Calculated properties

According to r2SCAN+rVV10, a surface O atom (bonded to 2 Hf, and to Mo of the adsorbate; accepting an H bond from O; 0.3 Å below the adsorbate-free surface's top heavy atom) beside the adsorbed product of the step N-H* + MoO2Cl2 → N-MoO2Cl* + HCl on amine-functionalized monoclinic HfO2(001) bearing 3.8 bridging NH2 and 3.8 bridging OH groups per square nanometer (θ = 0.95 nm⁻²) (remark: the surface is metastable, as it has a lower form; the product may have lower forms) has a shortest bond length O-Hf of 2.06 Å, a longest bond length O-Hf of 2.09 Å, a bond length O-Mo (to the adsorbate) of 2.12 Å and a hydrogen-bond length from H to its acceptor (accepted from O) of 1.85 Å.